## tetragonal Ca₂SrFeO₆ (space group I4/m, #87)
vdW-DF results
remark: doubtful: the run may have ended in a false, metastable or unconverged electronic or spin state
DOS near EF (about ±0.4 eV): 0.448 states/eV per atom
spin polarization near the Fermi level: 10.27 %
maximum atom-resolved spin moment: 2.409 μ_B

## Sn5Ge7 (space group P3), In substituting for Sn (next to 1 Ge and 3 Sn), 1 in 15
LDA results
DOS near EF (about ±0.4 eV): 0.138 states/eV per atom

## Nb2PtSi2 (space group P4/mbm), neutral Si vacancy, 30-atom cell
PBEsol results
DOS near EF (about ±0.4 eV): 0.557 states/eV per atom

## trigonal ordered HfS₀.₇₅SeTe₀.₂₅ (space group P3m1, #156)
optPBE-vdW results
DOS near EF (about ±0.4 eV): 0.208 states/eV per atom

## orthorhombic NbRh (space group Pmma, #51), cadmium dopant on a rhodium site (Cd_Rh) (site 2 of 2), 8.33% Cd doping
PBEsol results
DOS near EF (about ±0.4 eV): 0.860 states/eV per atom

## triclinic TaNb₃Mo (space group P-1, #2)
r²SCAN results
DOS near EF (about ±0.4 eV): 1.063 states/eV per atom

## D019 Fe₃Ga, nickel dopant on an iron site (Ni_Fe), substituted fraction x = 1/18
PBEsol results
DOS near EF (about ±0.4 eV): 0.805 states/eV per atom
spin polarization near the Fermi level: -12.88 %
total magnetization of the cell: 37.09 μ_B
maximum atom-resolved spin moment: 2.268 μ_B

## Hf6HgBi2 (space group P-62m)
r2SCAN+rVV10 results
DOS near EF (about ±0.4 eV): 0.500 states/eV per atom

## Ti3VC2 (space group P63/mmc)
HSEsol results
remark: doubtful: the cells may differ in a second way, such as a distortion that only some of them made, so their differences needn't come from the stated change
DOS near EF (about ±0.4 eV): 0.506 states/eV per atom

## monoclinic Pt₃Cu₂In (space group C2/m, #12), palladium dopant on a platinum site (Pd_Pt) (next to 6 Cu, 2 In and 4 Pt), substituted fraction x = 1/18
PBEsol results
DOS near EF (about ±0.4 eV): 0.410 states/eV per atom

## NiSi (space group Pmmn), Mn substituting for Si, 1 in 16
PBEsol results
DOS near EF (about ±0.4 eV): 0.290 states/eV per atom
spin polarization near the Fermi level: -11.45 %
total magnetization of the cell: 3.93 μ_B
maximum atom-resolved spin moment: 3.238 μ_B

## NbNi2Al (space group P63/mmc)
LDA results
DOS near EF (about ±0.4 eV): 0.574 states/eV per atom

## monoclinic TaMo₄Si₃ (space group C2/c, #15), neutral missing molybdenum atom (v_Mo), periodic cell with 32 atoms
HSE06 results
DOS near EF (about ±0.4 eV): 0.476 states/eV per atom

## Pd8AgZn2 (space group C2/m), neutral Ag-on-Pd antisite (site 1 of 4), 33-atom cell
PBEsol results
DOS near EF (about ±0.4 eV): 0.754 states/eV per atom

## cubic CaMgAg₄ (space group F-43m, #216)
MS-B86bl results
DOS near EF (about ±0.4 eV): 0.466 states/eV per atom

## tetragonal Ca₂MgAu (space group P4/mmm, #123)
LDA results
DOS near EF (about ±0.4 eV): 0.715 states/eV per atom

## hexagonal Au₇Al₃ (space group P6₃mc, #186), indium dopant on an aluminum site (In_Al), substituted fraction x = 1/12
r2SCAN+SOC results
DOS near EF (about ±0.4 eV): 0.273 states/eV per atom

## tetragonal TiTaAl₂ (space group P4/mmm, #123), neutral missing aluminum atom (v_Al), periodic cell with 32 atoms
r2SCAN+D3(BJ) results
DOS near EF (about ±0.4 eV): 0.593 states/eV per atom

## hexagonal ZrAgCu (space group P-6m2, #187)
r2SCAN+SOC results
DOS near EF (about ±0.4 eV): 0.624 states/eV per atom

## PtNiSb4 (space group P2/m)
HSE06 results
DOS near EF (about ±0.4 eV): 0.278 states/eV per atom

## orthorhombic NiZn₆ (space group Cmcm, #63), cadmium dopant on a zinc site (Cd_Zn) (next to 2 Ni and 7 Zn), substituted fraction x = 1/24
r2SCAN-L results
DOS near EF (about ±0.4 eV): 0.266 states/eV per atom

## orthorhombic Ca₂Rh₄AlSi₃ (space group C222, #21), indium dopant on a silicon site (In_Si) (4-fold site), substituted fraction x = 1/9
r²SCAN results
DOS near EF (about ±0.4 eV): 0.405 states/eV per atom

## tetragonal SrCa₂ZnN (space group P4/mmm, #123)
HISS results
DOS near EF (about ±0.4 eV): 0.509 states/eV per atom

## triclinic Hf₂TaS₅Te (space group P1, #1)
HSE06+D3(BJ) results
DOS near EF (about ±0.4 eV): 0.274 states/eV per atom

## monoclinic La₂AuGe (space group P2₁/m, #11), neutral lanthanum antisite on the gold site (La_Au), periodic cell with 32 atoms
HSE06 results
DOS near EF (about ±0.4 eV): 0.700 states/eV per atom

## L10 CoPt, indium dopant on a platinum site (In_Pt), 6.25% In doping
PBEsol results
DOS near EF (about ±0.4 eV): 1.184 states/eV per atom
spin polarization near the Fermi level: -57.20 %
total magnetization of the cell: 34.27 μ_B
maximum atom-resolved spin moment: 1.848 μ_B

## tetragonal ScFeSi (space group P4/nmm, #129), cobalt dopant on an iron site (Co_Fe), substituted fraction x = 1/8
optPBE-vdW results
DOS near EF (about ±0.4 eV): 0.757 states/eV per atom

## Sr3PdAl3Ge2 (space group P-62m)
PBEsol results
DOS near EF (about ±0.4 eV): 0.421 states/eV per atom
shear modulus (VRH average): 37.63 GPa
Hill Young's modulus EH: 93.25 GPa
elastic constant C11: 89.52 GPa
elastic constant C12: 37.78 GPa
elastic constant C13: 41.00 GPa

## Pd3Bi3Sb (space group R-3), Pb substituting for Bi, 1 in 12
vdW-DF-C09 results
DOS near EF (about ±0.4 eV): 0.461 states/eV per atom

## tetragonal Ti₄WIn₃ (space group P4/mmm, #123), neutral missing tungsten atom (v_W), periodic cell with 32 atoms
PBEsol results
DOS near EF (about ±0.4 eV): 0.852 states/eV per atom

## Mg3Rh2PdIn3 (space group P-62m), neutral In vacancy, 27-atom cell
LDA results
DOS near EF (about ±0.4 eV): 0.466 states/eV per atom

## ZrCuSi2 (space group P4/nmm), Li substituting for Cu, 1 in 8
optB88-vdW results
DOS near EF (about ±0.4 eV): 0.378 states/eV per atom